Computed values

r2SCAN+rVV10 on rescaled r2SCAN geometries predicts that I bound to the N vacancy in HfN (Fm-3m) (remark: not checked against measurements; the lowest interstitial has a host atom off its site, which may take a high barrier to reach; the small cell strains the interstitial, raising its energy; the small cell strains the trapped impurity, raising its energy) has a base-10 logarithm of the number of vacancies per host atom needed to bind half of the iodine atoms at 100 °C of -77.9, a base-10 logarithm of the number of vacancies per host atom needed to bind half of the iodine atoms at 400 °C of -42.7 and a base-10 logarithm of the number of vacancies per host atom needed to bind half of the iodine atoms at 800 °C of -26.4.